r²SCAN+rVV10 run on amorphous TiO2 with 4.1 OH per nm², reaction Ru(tmm)(CO)3 → Ru(tmm)(CO)2* + CO (Ru(tmm)(CO)3 = tricarbonyl(trimethylenemethane)ruthenium) at a full inhibitor layer of bis(dimethylamino)dimethylsilane (bound by SiMe2(NMe2)2 + H* → SiC4H12N* + C2H7N; 2.0 per nm²), 1.46 nm² cell (remark: not checked against measurements; one patch of a glass that a learned potential made) finished: TS energy relative to separated reactants = 1.28 eV, transition-state energy relative to the adsorbed state = 1.90 eV, shift of the transition-state energy by the inhibitor, inhibited less uninhibited surface, each at its best site = 0.30 eV, reaction energy with the products still adsorbed, referenced to the separated reactants = 1.03 eV, reaction energy to the fully separated products, referenced to the separated reactants = 1.34 eV
rev-vdW-DF2//r²SCAN+rVV10 run on clean ruthenium (0001) surface, reaction [C4H9S]* + HfCpCl3 → Cl* + [C4H9S]Hf(C5H5)Cl2 (HfCpCl3 = trichloro(cyclopentadienyl)hafnium) at a full inhibitor layer of butanethiol (bound by BuSH → C4H9S* + ½ H2; 5.7 per nm²), less one molecule per cell,, 1.57 nm² periodic slab model (remark: not checked against measurements; from a constrained structure, not a true saddle) finished: TS energy relative to separated reactants = 1.18 eV, transition-state energy relative to the adsorbed state = 1.64 eV
r²SCAN on r²SCAN+rVV10 geometries run on SiN:H (Si-rich, amorphous, H content 13 at.%, model Si52N56H16), reaction Si-N + H2O → Si-OH + H-N of one molecule with one Si-N bond, at one 1.81 Å bond picked for a low product, with the attacked Si bonded to 1 H, 2 N and 1 Si, and the leaving N to 3 Si at angles of 107° and 133° to the bond (remark: barely checked against measurements; the glass is a bond-switching model; probably about 0.2 eV too low, to judge by coupled cluster on molecules; includes a lasting rearrangement of the glass) finished: relative TS energy ΔETS (w.r.t. the gas-phase reactant and guest-free glass) = 0.81 eV
r²SCAN+rVV10 run on bare TiN(100) surface, reaction RuO4 → RuO3* + O* at a full inhibitor layer of butylphosphonic acid (bound by BuPO3H2 → PC4H10O3* + ½ H2; 5.6 per nm²), less one molecule per cell,, 1.78 nm² periodic slab model (remark: not checked against measurements; a surface atom is drawn up, over an unknown barrier; from a constrained structure, not a true saddle; its electronic state is in doubt) finished: TS energy relative to separated reactants = -3.27 eV, shift of the transition-state energy by the inhibitor, inhibited less uninhibited surface, each at its best site = 3.72 eV
r²SCAN+rVV10 run on amorphous SiO2 with 4.1×10¹⁴ OH/cm², reaction O-H* + MoCl5 → O-MoCl4* + HCl at a full inhibitor layer of butyltrihydroxysilane (bound by Si(nBu)(OH)3 + H* → SiC4H11O2* + H2O; 2.8 per nm²), 1.45 nm² periodic slab model (remark: not checked against measurements; one patch of a glass that a learned potential made; the slab has a lower form) finished: TS energy relative to separated reactants = 0.59 eV, transition-state energy relative to the adsorbed state = 1.67 eV, shift of the transition-state energy by the inhibitor, inhibited less uninhibited surface, each at its best site = 1.00 eV, reaction energy with the products still adsorbed, referenced to the separated reactants = 0.24 eV, reaction energy to the fully separated products, referenced to the separated reactants = 0.13 eV
HSE06-D3(BJ)//r²SCAN+rVV10 run on amorphous HfO2 with 6.7×10¹⁴ OH/cm², reaction HfCl4 → HfCl3* + Cl* at a full inhibitor layer of 2,2,6,6-tetramethyl-3,5-heptanedione (enol) (bound by Hthd + OH* → C11H19O2* + H2O; 1.7 per nm²), 1.19 nm² periodic slab model (remark: not checked against measurements; from a constrained structure, not a true saddle; one patch of a glass that a learned potential made; the top may be a constrained point on the way into the layer) finished: TS energy relative to separated reactants = 0.73 eV, shift of the transition-state energy by the inhibitor, inhibited less uninhibited surface, each at its best site = 3.09 eV
optB88-vdW//r²SCAN+rVV10 run on clean tungsten (110) surface, reaction [O]* + HfCp(NMe2)3 → NMe2* + [O]Hf(C5H5)(NMe2)2 (HfCp(NMe2)3 = (cyclopentadienyl)tris(dimethylamido)hafnium) at a full inhibitor layer of butanoic acid (bound by nPrCOOH → C4H7O* + O* + ½ H2; 4.0 per nm²), 1.48 nm² periodic slab model (remark: not checked against measurements; from a constrained structure, not a true saddle) finished: TS energy relative to separated reactants = 2.88 eV, transition-state energy relative to the adsorbed state = 4.21 eV
r²SCAN+rVV10 run on clean copper (111) surface, reaction [C6H5S]* + Ru(EtCp)2 → EtCp* + [C6H5S]Ru(EtCp) (Ru(EtCp)2 = bis(ethylcyclopentadienyl)ruthenium) at a full inhibitor layer of benzenethiol (bound by PhSH → C6H5S* + ½ H2; 5.4 per nm²), 1.48 nm² periodic slab model (remark: not checked against measurements; a surface atom is drawn up, over an unknown barrier; an inhibitor lifts off the surface, over an unknown barrier; an unconfirmed saddle) finished: TS energy relative to separated reactants = 2.83 eV, transition-state energy relative to the adsorbed state = 3.44 eV
optB88-vdW//r²SCAN+rVV10 run on amorphous Si3N4 with 4.3 NH2 and 4.3 NH per 100 Å² of surface, reaction N-H* + HfI4 → N-HfI3* + HI at a full inhibitor layer of acetic acid (bound by AcOH + NH2* → C2H3O2* + NH3; 4.3 per nm²), less one molecule per cell,, 1.16 nm² periodic slab model (remark: not checked against measurements; its edge-sharing tetrahedra may be unusually reactive; one patch of a glass that a learned potential made; the slab has a lower form) finished: TS energy relative to separated reactants = -0.16 eV, transition-state energy relative to the adsorbed state = 1.61 eV, shift of the transition-state energy by the inhibitor, inhibited less uninhibited surface, each at its best site = 1.17 eV, reaction energy to the fully separated products, referenced to the separated reactants = -0.62 eV
r²SCAN on r²SCAN+rVV10 geometries run on Si42C10O64 model of amorphous silicon oxycarbide containing 9 at.% carbon and no hydrogen, reaction Si-C + H2 → Si-H + H-C of one molecule with one Si-C bond, at one 1.98 Å bond picked for a low transition state and for a low product, with the attacked Si bonded to 3 O and 1 C, and the leaving C to 4 Si at angles of 108°, 108° and 120° to the bond (remark: barely checked against measurements; the glass is a bond-switching model; other bonds change too; probably about 0.2 eV too low, to judge by coupled cluster on molecules) finished: relative TS energy ΔETS (w.r.t. the gas-phase reactant and guest-free glass) = 1.84 eV, barrier to reaction from the molecule's energetically most favourable state beside the bond = 1.89 eV
r²SCAN on r²SCAN+rVV10 geometries run on TiSi2O6 glass, reaction Ti-O + H2O → Ti-OH + H-O of one molecule with one Ti-O bond, single typical site, bond length 1.81 Å, target Ti coordination: 4 O, leaving O coordination: 1 Si and 1 Ti, angle to the bond at O: 155° (remark: barely checked against measurements; a learned potential made the glass; probably about 0.2 eV too low, to judge by coupled cluster on molecules; the search is unsure in glasses with a metal; the attacked bond doesn't fully break) finished: relative TS energy ΔETS (w.r.t. the gas-phase reactant and guest-free glass) = 0.45 eV
rev-vdW-DF2//r²SCAN+rVV10 run on amorphous Al2O3 with 7.2×10¹⁴ OH/cm², reaction O-[C4H12NSi]* + MoF6 → O-MoF5* + [C4H12NSi]F at a full inhibitor layer of bis(dimethylamino)dimethylsilane (bound by SiMe2(NMe2)2 + H* → SiC4H12N* + C2H7N; 1.8 per nm²), less one molecule per cell,, 1.11 nm² periodic slab model (remark: not checked against measurements; from a constrained structure, not a true saddle; one patch of a glass that a learned potential made; the slab has a lower form) finished: TS energy relative to separated reactants = 0.16 eV, transition-state energy relative to the adsorbed state = 1.02 eV